Calculated properties

Crystal  Symmetry  System  Functional  Remark  Result
PtS2  R-3m  N on S's site, in the growth that favours it most  r2SCAN+rVV10 with HSE06 band edges  -  formation energy with Fermi level in mid gap 3.72 eV
olivine-type MgAl₂S₄  -  substitutional Fe impurity at the Mg site  r2SCAN with HSE06 band edges  further charges may be stable  unpaired electrons (charge +2) 4; unpaired electrons (charge +1) 5; unpaired electrons (charge 0) 4; unpaired electrons (charge -1) 3